Computed values

According to rev-vdW-DF2, ordered BaHf0.25Zr0.75S3 (P-1) has a mean electron mass of 0.28 m_e.

At the GGA-PBEsol level, the (001) surface of MnP-type NiSi (Pnma) (5.5 Å film) shows a mean distance to the nearest neighbour of 2.228 Å, a distance between the film's outermost nuclei of 4.005 Å and a shortest distance between two atoms of 2.208 Å.

At the PBE+D3(BJ) level, a neutral S-on-Mo antisite in ZrMoS4 (Pmma) (24-atom cell) shows a density of states within about 0.4 eV of the Fermi level of 0.481 states/eV per atom.

At the DFT-LDA level, the (11-20) surface plane of AIS (R-3m) (5.7 Å thin film) (remark: doubtful: it includes the strain energy of another functional's geometry) shows a surface energy of 0.89 J/m2.

At the GGA-PBEsol level, Ag substituting for Pt in Al4CuPt (I422) (substitution level 1/4) shows a substitution energy of 2.35 eV.

At the GGA-PBEsol level, the (001) surface plane of ordered Ge0.5Si0.5O2 (P21/c) (9.4 Å thin film) shows an ionization energy of 7.12 eV.

According to r²SCAN, the (110) surface plane of Heusler SnMgNi2 (6.5 Å thin film) has a density of states within about 0.2 eV of the Fermi level of 0.570 states/eV per atom.

According to GGA-PBEsol, ordered Ga0.5Al0.5As0.25Sb0.75 (Pm) has a bulk modulus of 57 GPa.

According to PBE+D3(BJ), Ge substituting for P in hexagonal gallium(III) phosphide (substitution level 1/18) (remark: doubtful) has a net spin moment of the cell of 0.176 μB and a largest spin moment on one atom of 0.013 μB.

According to GGA-PBEsol, PtSnTe4 (C2/m) has a shortest distance between two atoms of 2.713 Å.

According to SevenNet-l3i5 (machine-learned potential), Al3Ag2Co2 (Cm) has a volume of 15.1 Å³/atom.

At the MACE-MPA-0+D3(BJ) (machine-learned potential) level, WAu2S4 (P-42m) shows a shear modulus (Hill average) of 15.85 GPa, a Young's modulus (Hill average) of 40.93 GPa, an elastic constant C11 of 104.5 GPa, an elastic constant C12 of 31.33 GPa, an elastic constant C13 of 14.97 GPa and an elastic constant C33 of 28.02 GPa.

According to HSE, an atomically thin sheet of BiScSSeTe (remark: doubtful) has an ionization energy of 5.90 eV.

At the GGA-PBE level, an atomically thin sheet of In3ScBi2Sb2Te12 (remark: doubtful) shows an ionization energy of 5.18 eV.

According to MACE-MPA-0 (machine-learned potential), TaAsO5 (C2/c) (remark: doubtful: it relaxed to a cell whose proportions differ from the given one's by over 8%) has an energy of formation of -2.20 eV/atom.

According to GGA-PBEsol, SnCdSb2 (R3m) has a lattice constant a of 4.623 Å and a lattice constant c of 22.30 Å.